Simulation summary

HSE06 on r2SCAN geometries predicts that a Ga atom (neighbours O at 1.80, 1.80, 1.82 and 1.92 Å; nearest metal Zn at 2.91 Å; 2.46 Å from the defect) at interstitial H (charge +1; as a hydroxyl; nearest metals Ga at 2.5 Å, Zn at 2.5 Å, Zn at 2.5 Å, Zn at 2.6 Å and Zn at 2.9 Å) in amorphous In-Ga-Zn oxide (In:Ga:Zn = 1:1:4) (remark: such values missed their lab check; a learned potential made the glass) has a ⁷¹Ga quadrupolar coupling constant C_Q of 13.5 MHz and an asymmetry η<sub>Q</sub> of the quadrupole coupling tensor of 0.69. harmonic transition-state theory on r2SCAN+rVV10//rev-vdW-DF2 gives the reaction cyclo[CH(SiH)CHCHCHCH]* → cyclo[CH(Si)CHCHCHCH]* + H* on Ni/Si-terminated NiSi(010) (axes b < a < c) (remark: the same calculation in rev-vdW-DF2 missed its lab check on barriers) a log10 k<sub>f</sub>(200 °C) in s⁻¹ of 7.0, a log10 k<sub>f</sub>(300 °C) in s⁻¹ of 8.1 and a log10 k<sub>f</sub>(400 °C) in s⁻¹ of 8.9. r2SCAN predicts that an O atom (bonded to 1 In, 1 Ga and 1 Zn; 3.95 Å from the defect) at an O vacancy (charge 0; the missing O was bonded to 1 Ga and 2 Zn; nearest metals Zn at 1.6 Å, Ga at 1.6 Å, Zn at 2.2 Å, Zn at 2.6 Å and Ga at 3.3 Å) in amorphous In-Ga-Zn-O (In:Ga:Zn = 1:3:6) (remark: such values missed their lab check; a learned potential made the glass) has a ¹⁷O quadrupole coupling constant (C_Q) of 5.31 MHz and an asymmetry η<sub>Q</sub> of the quadrupole coupling tensor of 0.45. rev-vdW-DF2 gives the reaction Ru(C2H5)Cp(CO)2* + H* → RuCp(CO)2* + C2H6* on Ru(0001) precovered with 10.1 H per nm² (in-plane cell area 1.59 nm²) (remark: this method missed its lab check on clean surfaces' barriers; the barrier may be too high, as the path starts above the reactants' lowest state; the search may have missed a lower arrangement of the layer) an E<sub>TS</sub> − E<sub>IS</sub>, with the reactants adsorbed separately as the initial state of 1.15 eV. scalar-relativistic r2SCAN predicts that an isolated neutral Os–Pt atom pair (lowest-energy electronic state found) has a gap from the lowest to the next electron configuration found with the atoms 1.1 Å apart of 0.33 eV, a gap from the lowest to the next electron configuration found with the atoms 1.3 Å apart of 0.46 eV, a gap from the lowest to the next electron configuration found with the atoms 1.4 Å apart of 0.79 eV, a gap from the lowest to the next electron configuration found with the atoms 1.5 Å apart of 0.66 eV, a gap from the lowest to the next electron configuration found with the atoms 1.6 Å apart of 0.28 eV and a gap from the lowest to the next electron configuration found with the atoms 1.8 Å apart of 0.46 eV. PBEsol predicts that C in place of O in a stack of (001) monoclinic HfO<sub>2</sub> between (001) Ti<sub>3</sub>AlC electrodes (distance to the outermost electrode plane 1.5 Å, interface 1, neighbours: 2 Hf, 1 Ti, sheet density 7.5×10¹³ cm⁻²) (remark: one site in one model; the defect moves or rebonds away from this site) has a Bader electron transfer from the defect to the electrode of -1.16 and a Bader charge of the C atom of -2.17 e. r2SCAN+rVV10 gives pyridine adsorbed on hydroxylated bixbyite In2O3(111), with 3.4 bridging OH per nm² (0.56 intact molecules per nm²) a surface distortion energy of 0.25 eV, an adsorbate preparation energy of 0.02 eV, an interaction energy of the strained adsorbate and surface in the distortion/interaction analysis of -1.45 eV and a non-local van der Waals contribution to the adsorption energy of -0.45 eV. r2SCAN+rVV10 gives a 5-atom Ti cluster on Ti(0001) (lowest form found, unreacted with the surface) (remark: this method missed its lab check; the slab's magnetism may be an artefact) a per-atom dissociation energy of the supported cluster into isolated adatoms of 0.13 eV, an energy cost of splitting off one atom as an isolated adatom of 0.21 eV, an energy per atom above the bulk-metal reference of 0.55 eV, an E<sub>bind</sub> per atom, free-atom reference (positive = stable) of 4.33 eV and a fragmentation energy into adsorbed clusters of 3 and 2 atoms of 0.38 eV. r2SCAN ΔSCF on r2SCAN+rVV10 geometries predicts that a surface Al atom (bonded to 5 O; 1.3 Å below the adsorbate-free surface's top heavy atom) beside the adsorbed product of the step OH* + MeSO3H → O3SMe* + H2O on (0001)-oriented α-Al<sub>2</sub>O<sub>3</sub> with its surface hydroxylated to 15.3 bridging OH per nm² (θ = 0.73 nm⁻²) (remark: its lab check passed, but had no case like this; the product may have lower forms) has an Al 2p3/2 core-level shift with respect to the substrate line of 0.53 eV, an initial-state component of the Al 2p3/2 binding energy shift with respect to the substrate line of 0.34 eV and an Al 2p3/2 final-state shift vs. the substrate line of 0.19 eV. B3LYP-D4/C-PCM gives the aqueous cleavage of the Hf-O bond of Hf(OH)3-OTi(OH)3 (a cluster model of doped or mixed HfO2) by F⁻ (3 extra explicit H2O, [etchant] = 1 M, incoming ligand coordinates to the metal first) (remark: this method missed its lab check; the metal has fewer neighbors than in many solids, so may react far more easily than its film; the metal may hold too few waters; ωB97M-V's barriers on metals are below measured ones; forms with a further bridge, which can be much lower, were left out) a free energy difference at 25 °C between the two points that fix the ωB97M-V barrier (upper minus lower) of 55.1 kJ mol⁻¹. HSE06 predicts that an O3≡Si• dangling bond near the SiO<sub>2</sub>/Si(110) interface (4.3 Å into the amorphous SiO2 from interface 2, total charge 0, reaction: Si• + HF → Si-F + H) (remark: one path at one site in one model; the released atom ends up bonded, not free; may include a change elsewhere in the stack; the reactants have a lower arrangement; not checked against measurements) has a ΔE‡ (forward) of 0.37 eV. optB88-vdW//rev-vdW-DF2 predicts that SiH<sub>2</sub>Br<sub>2</sub> adsorbed on the Si-terminated (112) surface of tetragonal WSi<sub>2</sub> (remark: the same calculation in rev-vdW-DF2 missed its lab check on binding energies) has a ΔG of adsorption at 200 °C and a pressure of 10 Pa, harmonic adsorbate model of 0.69 eV, a ΔG of adsorption at 300 °C and a pressure of 10 Pa, harmonic adsorbate model of 0.94 eV and a ΔG of adsorption at 400 °C and a pressure of 10 Pa, harmonic adsorbate model of 1.18 eV. CCSD(T)//PBE0-D3(BJ) gives the gas-phase reaction GaF3(NHMe2) → GaF3 + HNMe2 a bond dissociation enthalpy, ΔH_298 of 183.3 kJ mol⁻¹. PBEsol gives wurtzite GaN doped with 4.17% Sb on the cation sites (0 GPa, Ga<sub>46</sub>Sb<sub>2</sub>N<sub>48</sub> quasirandom supercell, single configuration, one polar domain) (remark: not checked against measurements) an e31 piezoelectric coefficient of -0.34 C/m², an e15 piezoelectric coefficient of -0.24 C/m² and an e<sub>31</sub>,f of -0.37 C/m². r2SCAN predicts that an O atom (bonded to 3 In and 1 Zn; 2.64 Å from the defect) at interstitial H (charge -1; as H on metal; nearest metals In at 1.8 Å, Ga at 2.4 Å, In at 2.6 Å, In at 3.2 Å and Zn at 3.4 Å) in amorphous In-Ga-Zn-O (In:Ga:Zn = 2:1:1) (remark: such values missed their lab check; a learned potential made the glass; usually not the lowest form at this charge; includes a lasting rearrangement of the glass) has a ¹⁷O quadrupole coupling constant (C_Q) of -2.25 MHz and an asymmetry η<sub>Q</sub> of the quadrupole coupling tensor of 0.12. RPBE//rev-vdW-DF2 gives the reaction MoH2(EtCp)* → MoH2* + (EtCp)* on Mo(110) (remark: a much lower path may exist; DFT didn't follow the whole path) a forward barrier E<sub>a</sub>,fwd, referenced to the adsorbed reactant of 2.20 eV. PBE0-D3(BJ)//ωB97X-D3(BJ) predicts that the dissociation of an isolated RuO<sub>2</sub>(OH)<sub>2</sub> molecule into RuO(OH)<sub>2</sub> and O⁻ upon capture of a free electron (remark: not checked against measurements; a ground state's spin is unsure) has a thermodynamic threshold energy at 0 K of 2.58 eV. r2SCAN on r2SCAN+rVV10 geometries gives a surface O atom (bonded to 3 Sn; 2.2 Å below the surface's top heavy atom; one of 6 alike) of hydroxylated rutile SnO2(110), with 4.7 terminal OH and 4.7 bridging OH per nm² a ground-state partial charge on O from Bader analysis of -1.29 e and a Bader charge of O with the core hole (hole charge included) of -0.80 e. PBEsol predicts that Al-substituted polar orthorhombic ZrO<sub>2</sub> with Al on 6.25% of cation sites and 1.56% of the O sites vacant to compensate it ((001)-oriented film, ε = -1% (biaxial), one Zr<sub>30</sub>Al<sub>2</sub>O<sub>63</sub> special quasirandom structure, monodomain, x1 along the long cell axis, x3 along P referenced to fluorite) (remark: not checked against measurements) has an e33 piezoelectric coefficient of -1.01 C/m², an e31 piezoelectric coefficient of -0.82 C/m², an e32 piezoelectric coefficient of -1.83 C/m², an e15 piezoelectric coefficient of -0.17 C/m² and an e24 piezoelectric coefficient of 1.09 C/m². PBEsol on r2SCAN geometries gives substitutional Mo on the Ta site in amorphous TaB<sub>2</sub> (sample mean, one value per site) (remark: not checked against measurements; a learned potential made the glass; sites were chosen for an easy hop of the host's atom) an energy gained on bringing a Ta vacancy from far away to a neighbouring site of -0.04 eV, an activation barrier for a jump into an adjacent vacant Ta site of 1.67 eV and a vacancy-mechanism activation energy referenced to Ta self-diffusion, ΔE<sub>m</sub> − E<sub>b</sub> with E<sub>b</sub> positive for attraction of -0.26 eV. ωB97M-V//ωB97X-D3(BJ) predicts that the gas-phase dissociation GeH2(NH3)⁺ → GeH2 + NH3⁺ (remark: not checked against measurements) has a 0 K dissociation energy of 3.65 eV. PBEsol gives an isolated Cu adatom at a close-packed step edge of Rh(100) an adatom energy at the step bottom relative to the terrace of -0.366 eV. r2SCAN+rVV10 gives a neutral In atom on Al's site in H-covered AlN(0001)-2×2 with N adatoms (in-plane supercell area of 1.00 nm²) (remark: this method missed its lab check) a segregation energy from the fifth atomic layer to the top atomic layer (a covered site) (negative if favourable) of -0.68 eV, a segregation energy from the fifth atomic layer to the top atomic layer (a site that bears an adatom) (negative if favourable) of -1.05 eV and a segregation energy from the fifth atomic layer to the third atomic layer (negative if favourable) of -1.08 eV. r2SCAN+rVV10 predicts that an antiparallel bilayer of SnSe2 on HfSe2 in AbC AcB stacking (sites lettered from the bottom, anions in capitals, strained to a common lattice) (remark: not checked against measurements) has a distance from the top atomic plane of the lower layer to the bottom atomic plane of the upper layer of 3.148 angstrom, a potential step (top vacuum minus bottom vacuum) of 30.1 mV, an interlayer shear mode frequency in the rigid-layer approximation of 13.8 cm^-1, a layer-breathing mode (LBM) frequency for rigid layers of 26.6 cm^-1 and an interlayer charge transfer (electrons moved from the lower to the upper layer) of 0.01 ×10¹² cm⁻². r2SCAN predicts that an O atom (bonded to 2 In, 1 Ga and 1 Zn; 3.99 Å from the defect) at interstitial H (charge -1; as a hydroxyl; nearest metals In at 2.6 Å, In at 2.7 Å, In at 2.7 Å, In at 2.8 Å and In at 2.9 Å) in amorphous In-Ga-Zn-O (In:Ga:Zn = 10:1:1) (remark: not checked against measurements; a learned potential made the glass; it may ionize in a larger cell; metals trap two of the electrons, and in HSE06 such forms are almost never as stable as charge +1; without the cell's charged background, about 0.2 eV higher per unit of positive charge; with the core hole its sign may differ) has a ΔE<sub>B</sub>(O 1s, initial state) with respect to the pristine-film O average of 0.14 eV and a defect-induced initial-state shift in the O 1s binding energy of the same atom of 0.01 eV. ωB97X-D3(BJ) gives gaseous NbBr5⁻ (doublet, anion of: niobium pentabromide) a shortest Nb–Br bond length (central atom to ligand) of 2.456 angstrom, a longest Nb–Br distance from the central atom to a ligand of 2.539 angstrom, a narrowest Br–Nb–Br angle of 90 degrees and a maximum bond angle θ(Br-Nb-Br) of 179 degrees. PBEsol predicts that P21/c Hf<sub>0.5</sub>Zr<sub>0.5</sub>O<sub>2</sub> with 6.25% of the cations replaced by Ce (polar-phase (111) in-plane lattice, ε<sub>∥</sub> = +3%, this phase in its lowest-energy epitaxial orientation, single quasirandom Hf<sub>15</sub>Zr<sub>15</sub>Ce<sub>2</sub>O<sub>64</sub> supercell) (remark: not checked against measurements) has a shortest axis of the pseudocubic unit cell of 4.998 angstrom, a length of the middle pseudocubic axis of 5.156 angstrom and a longest pseudocubic lattice constant of 5.361 angstrom. r2SCAN on HSE06 geometries predicts that the Co interstitial in monoclinic HfO<sub>2</sub> (P2<sub>1</sub>/c, No. 14) (q = +1, S = 1, ~C<sub>i</sub>) has a spin population summed over all Co atoms of 1.87 electrons, a spin population summed over all Hf atoms of -0.05 electrons and a spin population summed over all O atoms of 0.17 electrons. LAK + Boltzmann transport with a constant mean free path predicts that Nb<sub>3</sub>SnS<sub>6</sub> (P6<sub>3</sub>/mcm, No. 193) (r2SCAN-relaxed structure) (remark: not checked against measurements) has a transverse orbital magnetoresistance ratio averaged over three axes for field times mean free path of 100 T nm of 2.1 %, a transverse orbital magnetoresistance ratio averaged over three axes for field times mean free path of 1000 T nm of 54 %, a longitudinal Lorentz-force magnetoresistance Δρ/ρ<sub>0</sub> (three-axis mean, B × mean free path = 100 T nm) of 0.21 % and a longitudinal Lorentz-force magnetoresistance Δρ/ρ<sub>0</sub> (three-axis mean, B × mean free path = 1000 T nm) of 1.1 %. RPBE//r2SCAN+rVV10 predicts that the ligand transfer F* + Si(CH3)4 → CH3* + SiF(CH3)3, which hands CH3 to a top Sc atom (originally bonded to 5 F) on 5-coordinated surface site of ScF<sub>3</sub> (100) (surface area of 1.62 nm² per cell) (remark: not checked against measurements; the product has a lower form) has a reaction energy from the separated reactants to the separated products of 1.67 eV and a product desorption energy of 0.43 eV. DD-PBE0 on HSE06 geometries gives a complex of N-site C and N-site C in sinoite (Si<sub>2</sub>N<sub>2</sub>O) (charge +1, spin 1/2, about C1 symmetry, nucleus: O with 2 Si at 1.61 to 1.63 Å, 2.82 Å from the atom with the most spin) (remark: this charge is never the stable one) a ¹⁷O isotropic hyperfine coupling constant of -2.01 MHz, a ¹⁷O anisotropic HFCC A<sub>aniso</sub> (A∥ = A<sub>iso</sub> + 2A_aniso) of -3.83 MHz, an eQV_zz/h at the ¹⁷O nucleus of -5.13 MHz and a local spin population from Voronoi analysis of 0.019 electrons. HSE06 on r2SCAN+rVV10 geometries predicts that Ta-doped polar orthorhombic (Pca2_1) HfO<sub>2</sub> with Ta on 12.5% of the cation sites and compensating vacancies on 3.12% of the cation sites (zero pressure, single Hf<sub>27</sub>Ta<sub>4</sub>O<sub>64</sub> SQS realization, uniform (no nucleation or domain walls) switching through the tetragonal phase) (remark: the tetragonal structure is distorted) has a calculated electronic band gap (at the transition state) of 5.38 eV.